According to PET-OMat-S (machine-learned potential), Au2CuSiTe4 (I-4) has an elastic constant C44 of 22.66 GPa, a Poisson's ratio (Hill average) of 0.361, a longitudinal speed of sound in a polycrystal of 3.248 km/s, a transverse speed of sound in a polycrystal of 1.513 km/s and an elastic Debye temperature of 165.4 K.
According to Stillinger-Weber (force field), ordered ZnSe0.5Te0.5 (P3m1) has an elastic constant C44 of 22.78 GPa, a Poisson's ratio (Hill average) of 0.322, a longitudinal speed of sound in a polycrystal of 4.511 km/s, a transverse speed of sound in a polycrystal of 2.314 km/s and an elastic Debye temperature of 262.0 K.